When a (110) slab of AuMgPtSc (F-43m) (11.5 Å film) is calculated with GGA-PBEsol, the surface energy γ is 1.26 J/m^2.
We ran r2SCAN+D4 on the (100) surface of CdHg4Se2Te3 (I-4m2) (9.0 Å film) (remark: doubtful: it includes the strain energy of another functional's geometry) and found that its surface energy γ is 0.25 J/m^2.
We ran HISS on the (100) surface of Mg2Cd3Se2Te3 (Imm2) (8.9 Å film) (remark: doubtful: it includes the strain energy of another functional's geometry) and found that its surface energy γ is 0.32 J/m^2.
We ran r²SCAN on a (110) slab of PdRh3 (P4/mmm) (5.7 Å film) and found that its surface energy γ is 2.34 J/m^2.
When a (001) slab of MnPRh (Pnma) (10.5 Å film) is calculated with GGA-PBEsol, the surface energy γ is 1.90 J/m^2.
When the (010) surface of CsPO2H2 (Pnma) (9.9 Å film) is calculated with HSE, the surface energy γ is 0.13 J/m^2.
We ran GGA-PBEsol on a (010) slab of AsBaSb (P21/m) (4.3 Å film) and found that its surface energy γ is 0.53 J/m^2.
When the (100) surface of ZrS2 (P21/m) (9.6 Å film) is calculated with MACE-MPA-0 (machine-learned potential), the surface energy γ is 0.09 J/m^2.
When a (100) slab of Cu3SbTe4 (I-42m) (6.0 Å film) is calculated with HISS (remark: doubtful: it includes the strain energy of another functional's geometry), the surface energy γ is 0.56 J/m^2.
We ran HSE on a (001) slab of AuNiSn4 (P21/c) (9.9 Å film) (remark: doubtful: it includes the strain energy of another functional's geometry) and found that its surface energy γ is 0.39 J/m^2.
We ran r2SCAN+D3(BJ)-ATM on a (10-10) slab of AgSe2Y (P-3m1) (13.9 Å film) and found that its surface energy γ is 0.76 J/m^2.
When a (110) slab of AuCuPt4 (P4/mmm) (7.8 Å film) is calculated with vdW-DF3-opt1 (remark: doubtful: it includes the strain energy of another functional's geometry), the surface energy γ is 2.05 J/m^2.
When the (110) surface of MoRh2Zn (P4/mmm) (7.9 Å film) is calculated with HSE (remark: doubtful: it includes the strain energy of another functional's geometry), the surface energy γ is 2.34 J/m^2.
When a (100) slab of CeNi2Si2 (I4/mmm) (6.0 Å film) is calculated with r²SCAN (remark: doubtful: it includes the strain energy of another functional's geometry), the surface energy γ is 1.67 J/m^2.
When a (100) slab of AsGa3P2 (C2/m) (11.8 Å film) is calculated with MACE-MPA-0 (machine-learned potential), the surface energy γ is 0.52 J/m^2.
We ran r2SCAN+SOC on a (100) slab of InLa4Te3 (I4/mmm) (16.0 Å film) (remark: doubtful: it includes the strain energy of another functional's geometry) and found that its surface energy γ is 0.52 J/m^2.
We ran LDA on the (10-10) surface of La3CoAl3Si2 (P-62m) (18.4 Å film) (remark: doubtful: it includes the strain energy of another functional's geometry) and found that its surface energy γ is 1.19 J/m^2.
When a (010) slab of Pb3S2Te (C2/c) (13.0 Å film) is calculated with MACE-MPA-0 (machine-learned potential), the surface energy γ is 0.13 J/m^2.
When a (110) slab of AlMgPt2 (P4/mmm) (6.1 Å film) is calculated with r2SCAN+SOC (remark: doubtful: it includes the strain energy of another functional's geometry), the surface energy γ is 1.63 J/m^2.
When the (110) surface of TiIrZn2 (F-43m) (8.6 Å film) is calculated with optPBE-vdW (remark: doubtful: it includes the strain energy of another functional's geometry), the surface energy γ is 1.56 J/m^2.
We ran MS-PBEl on a (110) slab of Ag3AuMg (Cmcm) (7.9 Å film) (remark: doubtful: it includes the strain energy of another functional's geometry) and found that its surface energy γ is 1.09 J/m^2.
When a (0001) slab of Pt3Zn2 (R-3m) (10.6 Å film) is calculated with MACE-MPA-0 (machine-learned potential), the surface energy γ is 0.97 J/m^2.
We ran SevenNet-l3i5 (machine-learned potential) on the (010) surface of HCdOF (Pmn21) (11.0 Å film) and found that its surface energy γ is 0.31 J/m^2.
We ran LDA on the (10-10) surface of Hf5In (P-62m) (9.4 Å film) (remark: doubtful: it includes the strain energy of another functional's geometry) and found that its surface energy γ is 2.46 J/m^2.